First-principles data

Task: estimate the r2SCAN on r2SCAN+rVV10 geometries result for a surface Si atom (bonded to 3 N, and to Cl of the adsorbate; 0.3 Å below the adsorbate-free surface's top heavy atom) beside intact adsorbed AlMe2Cl on bare β-Si3N4 (0001) surface (surface coverage 0.67 nm⁻²) (remark: the surface is metastable, as it has a lower form; at best metastable, as a reacted form is lower).
Answer: net Bader charge of the silicon atom in the ground state 3.02 e and final-state Bader charge of Si, including the core-hole charge 2.81 e

Task: estimate the r2SCAN on r2SCAN+rVV10 geometries result for a surface Si atom (bonded to 2 Si, and to 2 O and Ru of the adsorbate; 0.1 Å above the adsorbate-free surface's top heavy atom; one of 2 alike) beside reacted RuO4 (split into Ru (on Si), 2 × OH (with H from the slab, on Si) and 2 × O (on Si)) on Si(111) slab with every first-layer Si singly terminated by H (surface coverage 0.87 nm⁻²) (remark: other products may be lower).
Answer: net Bader charge of the silicon atom in the ground state 1.01 e and final-state Bader charge of Si, including the core-hole charge 0.57 e

Q: What does r2SCAN on r2SCAN+rVV10 geometries give for a surface Si atom (bonded to 3 O, and to O of the adsorbate; 1.8 Å below the adsorbate-free surface's top heavy atom) beside the adsorbed product of the step OH* + CF3COOH → O2CCF3* + H2O on a-SiO2 (4.1 OH/nm²) (surface coverage 0.69 nm⁻²) (remark: one small patch, and a learned potential made the glass; the surface is metastable, as it has a lower form; the product may have lower forms)?
A: The net Bader charge of the silicon atom in the ground state is 3.23 e and the final-state Bader charge of Si, including the core-hole charge is 3.49 e.

Q: What does r2SCAN on r2SCAN+rVV10 geometries give for a Si atom (in C2H8NSi; bonded to 2 H and N, and to O of the surface) of reacted SiH3(NMe2) (split into C2H8NSi (on Mo and O) and H (on Mo)) on Mo(110)-(2×1) with 0.5 ML of O in threefold hollow sites (surface coverage 0.89 nm⁻²) (remark: other products may be lower)?
A: The net Bader charge of the silicon atom in the ground state is 2.87 e, the final-state Bader charge of Si, including the core-hole charge is 2.39 e and the screening electrons gained by the adsorbate with the core hole (Bader count, which overstates charge transfer) is 0.56.

Q: What does r2SCAN on r2SCAN+rVV10 geometries give for a surface Si atom (bonded to 4 Co and Si, and to Ti of the adsorbate; 1.5 Å below the adsorbate-free surface's top heavy atom) beside reacted TiCl4 (split into Cl3Ti (on Co and Si) and Cl (on Co and Si)) on clean Si-Co-Si trilayer-terminated CoSi2(111) (surface coverage 0.91 nm⁻²) (remark: other products may be lower)?
A: The net Bader charge of the silicon atom in the ground state is 0.63 e and the final-state Bader charge of Si, including the core-hole charge is -0.42 e.

Task: estimate the r2SCAN on r2SCAN+rVV10 geometries result for a surface Si atom (bonded to 4 Ni and Si, and to Cl and Mo of the adsorbate; 0.1 Å above the adsorbate-free surface's top heavy atom) beside intact adsorbed MoO2Cl2 on clean NiSi(010) slab (Miller indices referred to the Pnma cell with b shortest) (surface coverage 0.89 nm⁻²) (remark: the thin slab distorts; the surface is metastable, as it has a lower form).
Answer: net Bader charge of the silicon atom in the ground state 0.69 e and final-state Bader charge of Si, including the core-hole charge -0.02 e

Q: What does r2SCAN on r2SCAN+rVV10 geometries give for a Si atom (in Br3Si; bonded to 3 Br, and to O of the surface) of reacted SiBr4 (split into Br3HOSi (with OH from the slab, with no bond to the surface) and Br (on Al)) on a-Al2O3 (7.2 OH/nm²) (surface coverage 0.90 nm⁻²) (remark: one small patch, and a learned potential made the glass; the surface is metastable, as it has a lower form; other products may be lower)?
A: The net Bader charge of the silicon atom in the ground state is 2.80 e, the final-state Bader charge of Si, including the core-hole charge is 1.92 e and the screening electrons gained by the adsorbate with the core hole (Bader count, which overstates charge transfer) is 0.26.

Task: estimate the r2SCAN meta-GGA result for Si on C's site next to a vacancy of C in 4H-SiC (P63mc) (4H polytype, charge 0, on the C site with 4 Si at 1.89 Å and the C site with 4 Si at 1.88 to 1.90 Å) (remark: leaves out electrons in basins with no nucleus).
Answer: Bader charge on a single Si atom at 1.4 Å from the defect centre, the lower of 2 distinct values there 1.28 e, Bader charge of one Si atom 1.4 Å from the defect center (higher value of the 2 types at that distance) 1.53 e, average partial charge from Bader analysis of 2 silicon atoms 2.3 Å away from the defect center 1.99 e, average partial charge from Bader analysis of 2 silicon atoms 2.7 Å away from the defect center 2.47 e, average partial charge from Bader analysis of 4 carbon atoms 2.8 Å away from the defect center -2.74 e and Bader charge of one Si atom 3.1 Å from the defect center 2.06 e